r2SCAN with HSE06 band edges predicts that a Nb3Ga/c-BN(001) stack (remark: this method failed its lab check) has an n-type Schottky barrier of 3.79 eV and a p-type Schottky barrier of 1.99 eV.
r2SCAN+rVV10 with HSE06 band edges predicts that monolayer MoSe2 on Ti(10-11) (remark: the sheet didn't stay whole; this method failed a lab check: a barrier's change between two contacts, against spectra) has an n-type Schottky barrier of 0.943 eV and a p-type Schottky barrier of 0.863 eV.
r2SCAN+rVV10 gives a Ni(001)/polar orthorhombic hafnia-type ZrO2(100) stack an interfacial separation of 1.52 Å.
r2SCAN+rVV10 predicts that Mo3Te4(01-12) with a RuB2(100) overlayer has a work of separation (WoS) of 1.04 J m⁻², a shortest interatomic distance across the interface of 2.22 Å and an interfacial contact potential of -0.08 eV.
r2SCAN+rVV10 with HSE06 band edges gives C2/c Cu6Sn5(001) on R3m GeTe(11-20) (remark: this method failed a lab check: a barrier's change between two metals on one substrate) an n-type Schottky barrier of 0.73 eV.
r2SCAN+rVV10 with HSE06 band edges gives the Au(100)/Sr2In2O5(100) contact (remark: this method failed a lab check: a barrier's change between two metals on one substrate) an n-type Schottky barrier of 1.86 eV and a p-type Schottky barrier of 0.44 eV.
r2SCAN with HSE06 band edges predicts that a Ru2Si/ZnO(0001) stack (remark: this method failed its lab check) has an n-type Schottky barrier of -0.55 eV and a p-type Schottky barrier of 3.05 eV.
r2SCAN+rVV10 predicts that P-1 Nb2Se9(001) on F-43m TiCoSb(100) has a work of separation (WoS) of 2.39 J m⁻², a shortest interatomic distance across the interface of 2.33 Å and an interface dipole potential step ΔV of 1.14 eV.
r²SCAN predicts that an ErBi/Si(100) stack has an interface energy of 0.80 J m⁻².
r2SCAN+rVV10 gives ZnSnAs2(100) with a TiAlN2(001) [rock salt (100)] overlayer a shortest interatomic distance across the interface of 2.17 Å and an interface dipole potential step ΔV of -2.52 eV.
r2SCAN+rVV10 with HSE06 band edges predicts that a PtS2/WSe2 van der Waals heterostructure (remark: this method failed a lab check: barrier for holes) has a valence band step from PtS2 to WSe2 of 1.623 eV.
r2SCAN+rVV10 with HSE06 band edges predicts that P31c Si3N4(10-10) on I41/amd TiO2(112) has a valence band step from TiO2 to Si3N4 of 1.78 eV and a conduction band step from TiO2 to Si3N4 of 4.33 eV.
r2SCAN with HSE06 band edges predicts that a NiSi2/Si(110) stack, with Zn segregated at the interface (remark: this method failed its lab check) has an n-type Schottky barrier of 0.46 eV and a p-type Schottky barrier of 0.66 eV.
r2SCAN+rVV10 gives Ba2OTe(001) with a VNi3(001) overlayer (remark: this method failed a lab check: work of separation) a work of separation (WoS) of 1.19 J m⁻².
r2SCAN+rVV10 with HSE06 band edges gives SrTiO3(100)/RuP2(101) a valence band step from RuP2 to SrTiO3 of -2.36 eV and a conduction band step from RuP2 to SrTiO3 of -0.07 eV.
r2SCAN+rVV10 with HSE06 band edges gives a Mg(0001)/ThO2(111) stack an n-type Schottky barrier of 1.60 eV.